First-principles data

Calculations on ZrMn2Ga3 in P4/mmm with PBEsol yield a ρ of 7.729 g/cm³, an average distance from each atom to its closest neighbor of 2.628 Å, a unit cell dimension a of 3.146 Å, a c-axis lattice parameter of 8.904 Å and a mean radius of the first coordination shell around the gallium site of 2.815 Å.
Calculations on CaZn2Sn2 in I4/mmm with PBEsol yield a ρ of 5.842 g/cm³, an average distance from each atom to its closest neighbor of 2.844 Å, a unit cell dimension a of 4.519 Å, a c-axis lattice parameter of 11.37 Å and an average distance from the Zn site to its 4 nearest neighbors of 2.684 Å.
Calculations on SrAgAs in Immm with r2SCAN yield a ρ of 5.923 g/cm³, an average distance from each atom to its closest neighbor of 2.849 Å, a unit cell dimension a of 4.506 Å, a b lattice parameter of 7.974 Å, a c-axis lattice parameter of 8.441 Å and a d_min(Ag–any atom) of 2.626 Å.
Calculations on Sn2O3H2 in R-3 with HSE06+D3 yield a ρ of 4.702 g/cm³, an average distance from each atom to its closest neighbor of 1.793 Å, a unit cell dimension a of 9.486 Å, a c-axis lattice parameter of 15.63 Å and an average distance from the Sn site to its 4 nearest neighbors of 1.889 Å.
Calculations on BeHgGe2N4 in C222 with r2SCAN yield a ρ of 5.282 g/cm³, a unit cell dimension a of 5.002 Å, a b lattice parameter of 10.50 Å and a c-axis lattice parameter of 4.919 Å.
With r2SCAN, we obtain for cubic double perovskite strontium aluminum tantalate (under uniaxial strain of -1% in the [110] direction) a ρ of 6.757 g/cm³, an average distance from each atom to its closest neighbor of 2.079 Å, a minimum distance from Sr to its nearest neighbors of 2.728 Å, a maximum distance from Sr to its first-shell neighbors of 2.760 Å and a mean strain normal to the load axis of 0.237 %.
Calculations on Ag2Zn3In3 in R32 with r2SCAN yield a ρ of 8.237 g/cm³, an average distance from each atom to its closest neighbor of 2.717 Å, a unit cell dimension a of 7.550 Å, a c-axis lattice parameter of 9.267 Å and an average distance from the In site to its 14 nearest neighbors of 3.127 Å.
Calculations on RuNi5 in Cmmm with PBEsol yield a ρ of 10.04 g/cm³, an average distance from each atom to its closest neighbor of 2.479 Å, a unit cell dimension a of 3.524 Å, a b lattice parameter of 10.55 Å, a c-axis lattice parameter of 3.509 Å and an average distance from the Ru site to its 12 nearest neighbors of 2.487 Å.